crystal; symmetry; system; lab value; method; remark; theoretical band gap E_g [eV]
Zr2AlSi2 (zirconium aluminum silicide); -; slab model of the (100) surface, around 8 Å in thickness, indices relative to the ordered structure's axes, outermost Al exchanged for Ga; -; N12-SX; -; 0.0
ZrNb3Al2C2; P3m1; -; -; r²SCAN+rVV10; -; 0.0
Ca-Mg-Al compound Ca5Mg4Al; P4/mmm; (101) slab, 7.6-Å-thick slab; -; DFT (LDA); -; 0.0
Zr-Ni-Ga compound Zr4NiGa; P4/mcc; -; -; HSE12s; -; 0.0
ScPt3Al2; P63/mmc; (10-10) surface, 3.7 Å film; -; DFT (r2SCAN); -; 0.0
Gd2CuO4; I4/mmm; -; optical gap 1.36 eV; PBEsol+DMFT; 4f levels left out; 0.0
Mo2ReS5Te; Cm; sheet, 1 layer; -; HSE06+D3(BJ); -; 0.0
Li; -; slab model of the (0001) surface, around 15 angstroms thick, outermost lithium swapped out for manganese; -; DFT (LDA); -; 0.0
Sc-Hf-Zn compound Sc5HfZn6; -; slab model of the (010) surface, t_film ≈ 14 Å, surface ∥ parent {110}_cubic, outermost Sc → Y; -; DFT (r2SCAN); -; 0.0
Y-Ru-Ga compound Y5Ru4Ga; P4/mmm; -; -; hybrid DFT (HSE06); -; 0.0
Ti-Ir-Pd-Cu compound TiIrPdCu; F-43m; -; -; hybrid DFT (HSE06); -; 0.0
PtNi2Al3; P-3m1; -; -; HISS; -; 0.0
Ti2Ge (titanium germanide); P4/nmm; (100) slab, 11.0-Å-thick slab; -; HSEsol; -; 0.0
Ni-In compound Ni5In3; Cmmm; -; -; hybrid DFT (HSE06); -; 0.0
Ti-Ru-Ni-Al compound Ti2RuNi2Al5; P4/mmm; (110) slab, 6.2-Å-thick slab; -; hybrid DFT (HSE06); -; 0.0
BeZnS2 (beryllium zinc sulfide); -; slab model of the (11-20) surface, t_film ≈ 7 Å, surface ∥ parent {110}_cubic, outermost S → O; -; HSE03; -; 3.6